First-principles data

Q: What does r2SCAN+rVV10 give for Hf(OEt)4 adsorbed on dried amorphous SiO2, with strained, exposed Si and 1.4 free OH per nm² (coverage 0.34 per nm², intact) (remark: one small patch, and a learned potential made the glass; the surface is metastable, as it has a lower form; at best metastable, as a reacted form is lower in r2SCAN+rVV10)?
A: The surface deformation energy is 2.37 eV, the ΔE_def of the adsorbate is 1.23 eV, the interaction energy between the deformed adsorbate and the deformed surface is -6.99 eV and the nonlocal correlation contribution to the adsorption energy (dispersion) is -0.67 eV.

Q: What does r2SCAN+rVV10 give for SiCl2 adsorbed on Si(100)-(2×1), with one Cl on each dimer atom (coverage 0.85 per nm², intact) (remark: at best metastable, as a reacted form is lower in r2SCAN+rVV10)?
A: The surface deformation energy is 0.00 eV, the ΔE_def of the adsorbate is 0.00 eV, the interaction energy between the deformed adsorbate and the deformed surface is -0.28 eV, the nonlocal correlation contribution to the adsorption energy (dispersion) is -0.18 eV, the zero-point vibrational energy difference upon adsorption is 0.01 eV and the top harmonic vibrational wavenumber of the adsorbate is 497 cm-1.

Q: What does r2SCAN+rVV10 give for pyrrole adsorbed on fluorinated monoclinic HfO2(-111), with 18.3 F per nm² (coverage 0.76 per nm², intact) (remark: the surface is metastable, as it has a lower form; a bond of the surface opens)?
A: The surface deformation energy is 0.40 eV, the ΔE_def of the adsorbate is 0.09 eV, the interaction energy between the deformed adsorbate and the deformed surface is -1.30 eV and the nonlocal correlation contribution to the adsorption energy (dispersion) is -0.38 eV.

Q: What does r2SCAN+rVV10 give for EtSH adsorbed on bare α-Al2O3(0001) (coverage 0.73 per nm², intact)?
A: The surface deformation energy is 0.29 eV, the ΔE_def of the adsorbate is 0.04 eV, the interaction energy between the deformed adsorbate and the deformed surface is -1.75 eV and the nonlocal correlation contribution to the adsorption energy (dispersion) is -0.28 eV.